Simulation summary

DFT (r2SCAN) gives K$_{2}$Li$_{3}$GaO$_{4}$ [P2$_{1}$/c] an electron effective mass along a direction 28° from [101] of 0.47 m_e, a m$_{e}$* along b of 0.50 m_e and an electron effective mass along a direction 10° from [10$\bar{1}$] of 0.54 m_e.

r2SCAN+U gives KCe$_{2}$Cl$_{4}$F$_{3}$ [Cmmm] a m$_{e}$* along b of 20 m_e, an electron effective mass m$_{e}$* along the a direction of 20 m_e and a m$_{e}$* along c of 39 m_e.

r2SCAN+rVV10 gives Ag$_{4}$AuBr$_{5}$ [R3m] a m$_{n}$* parallel to the (001) plane of 0.093 m_e and a m$_{e}$* along c of 0.53 m_e.

r2SCAN+rVV10 gives Cs$_{2}$ZnSiSe$_{4}$ [Fddd] a m$_{e}$* along b of 0.83 m_e, a m$_{e}$* along c of 0.83 m_e and an electron effective mass m$_{e}$* along the a direction of 0.90 m_e.

DFT (r2SCAN) gives Mg$_{4}$VN$_{4}$ [P$\bar{1}$] an electron effective mass along a direction 9° from [1$\bar{1}$0] of 1.6 m_e, an electron effective mass along a direction 24° from [110] of 5.2 m_e and a m$_{e}$* (8° from [001]) of 12 m_e.

r2SCAN+rVV10 predicts that C$_{26}$H$_{30}$N$_{12}$O$_{8}$ [P$\bar{1}$] has an effective electron mass at 3° to the a direction of 1.5 m_e, a m$_{e}$* (6° from [001]) of 5.2 m_e and an electron effective mass perpendicular to the ac plane of 25 m_e.

DFT (r2SCAN) gives KRhGeO$_{4}$ [Imma] a m$_{e}$* along b of 1.8 m_e, a m$_{e}$* along c of 2.0 m_e and an electron effective mass m$_{e}$* along the a direction of 2.6 m_e.

DFT (r2SCAN) predicts that α-Gd$_{2}$NCl$_{3}$ has a m$_{e}$* along c of 8.7 m_e and a m$_{e}$* along b of 19 m_e.

r2SCAN+rVV10 gives GeTe (germanium monotelluride) [Cmcm] a m$_{e}$* along c of 0.060 m_e, an electron effective mass m$_{e}$* along the a direction of 0.16 m_e and a m$_{e}$* along b of 1.1 m_e.

r2SCAN+U gives LaCrMoO$_{6}$ [P$\bar{3}$1c] a m$_{n}$* parallel to the (001) plane of 2.9 m_e and a m$_{e}$* along c of 2.0 m_e.

DFT (r2SCAN) predicts that alpha-bismuth orthoniobate has a m$_{e}$* along b of 1.1 m_e, an electron effective mass m$_{e}$* along the a direction of 1.6 m_e and a m$_{e}$* along c of 2.1 m_e.

DFT (r2SCAN) predicts that Sm$_{3}$GaO$_{6}$ [Cmc2$_{1}$] has an electron effective mass m$_{e}$* along the a direction of 0.47 m_e, a m$_{e}$* along c of 0.49 m_e and a m$_{e}$* along b of 0.50 m_e.

DFT (r2SCAN) predicts that Li$_{3}$OsCl$_{8}$ [C222] has an electron effective mass m$_{e}$* along the a direction of 2.6 m_e and a m$_{e}$* along b of 16 m_e.

r2SCAN+rVV10 gives KAgHoCl$_{5}$ [C2/c] an electron effective mass along [101] of 0.46 m_e, a m$_{e}$* along b of 0.53 m_e and an electron effective mass along a direction 9° from [10$\bar{1}$] of 0.89 m_e.

r2SCAN+rVV10 gives BeHI [Cmc2$_{1}$] an electron effective mass m$_{e}$* along the a direction of 0.20 m_e, a m$_{e}$* along c of 2.4 m_e and a m$_{e}$* along b of 3.2 m_e.

r2SCAN+U gives Mn$_{3}$VO$_{6}$ [Cmc2$_{1}$] a m$_{e}$* along c of 0.93 m_e and an electron effective mass m$_{e}$* along the a direction of 15 m_e.

r2SCAN+rVV10 predicts that K$_{2}$NaTlCl$_{6}$ [P2$_{1}$/c] has a m$_{e}$* along b of 0.95 m_e, a m$_{e}$* at 14° from the ab-plane normal of 1.0 m_e and an effective electron mass at 14° to the a direction of 1.3 m_e.

r2SCAN+rVV10 predicts that C$_{21}$H$_{17}$ClFN$_{3}$O$_{2}$ [P1] has an electron effective mass along a direction 18° from [111] of 21 m_e and an electron effective mass along a direction 21° from [1$\bar{1}$$\bar{1}$] of 39 m_e.

r2SCAN+rVV10 predicts that ThHTeI [R3m] has a m$_{n}$* parallel to the (001) plane of 1.0 m_e and a m$_{e}$* along c of 1.6 m_e.

r2SCAN+rVV10 gives C19H16BrOP [P21] an electron effective mass along [10$\bar{1}$] of 4.4 m_e, a m$_{e}$* along b of 9.7 m_e and a m$_{n}$* at 29° to the bc-plane normal of 48 m_e.

DFT (r2SCAN) gives TiSn$_{9}$O$_{20}$ [C2/m] an electron effective mass along [101] of 0.24 m_e, a m$_{e}$* along b of 0.28 m_e and a m$_{e}$* (25° from [001]) of 0.30 m_e.

r2SCAN+U gives RaSr$_{3}$Mn$_{4}$O$_{12}$ [P$\bar{6}$m2] a m$_{n}$* parallel to the (001) plane of 3.8 m_e and a m$_{e}$* along c of 2.3 m_e.

r2SCAN+rVV10 predicts that Na$_{2}$MgI$_{2}$Br$_{2}$ [Cmmm] has an electron effective mass m$_{e}$* along the a direction of 0.49 m_e, a m$_{e}$* along c of 0.50 m_e and a m$_{e}$* along b of 0.56 m_e.

r2SCAN+rVV10 predicts that RbMg$_{3}$CdSb$_{3}$ [Pmm2] has an electron effective mass m$_{e}$* along the a direction of 0.19 m_e, a m$_{e}$* along b of 0.26 m_e and a m$_{e}$* along c of 1.4 m_e.

r2SCAN+U gives LaCrGeO$_{5}$ [Pbam] a m$_{e}$* along b of 0.68 m_e, an electron effective mass m$_{e}$* along the a direction of 1.3 m_e and a m$_{e}$* along c of 3.7 m_e.

DFT (r2SCAN) predicts that Tl$_{3}$BO$_{3}$ (thallium(I) orthoborate) [P6$_{3}$/m] has a m$_{n}$* parallel to the (001) plane of 0.35 m_e and a m$_{e}$* along c of 0.49 m_e.

r2SCAN+U gives YCrMoO$_{6}$ [P$\bar{3}$1c] a m$_{n}$* parallel to the (001) plane of 2.8 m_e and a m$_{e}$* along c of 1.6 m_e.

DFT (r2SCAN) predicts that keutschite (AgCu$_{2}$AsS$_{4}$) has a m$_{n}$* parallel to the (001) plane of 0.20 m_e and a m$_{e}$* along c of 0.14 m_e.

r2SCAN+U gives GeV$_{2}$O$_{4}$F$_{2}$ [Pnma] a m$_{e}$* along c of 8.9 m_e, an electron effective mass m$_{e}$* along the a direction of 23 m_e and a m$_{e}$* along b of 25 m_e.

DFT (r2SCAN) gives LiBaEuO$_{3}$ [Cmcm] an electron effective mass m$_{e}$* along the a direction of 4.1 m_e, a m$_{e}$* along b of 7.9 m_e and a m$_{e}$* along c of 12 m_e.

DFT (r2SCAN) gives KHS$_{3}$ [P2$_{1}$] a m$_{e}$* (10° from [001]) of 1.5 m_e, a m$_{e}$* along b of 1.6 m_e and a m$_{n}$* at 10° to the bc-plane normal of 3.3 m_e.

r2SCAN+U gives CoMnWO$_{6}$ [P$\bar{3}$1c] a m$_{n}$* parallel to the (001) plane of 2.0 m_e and a m$_{e}$* along c of 6.3 m_e.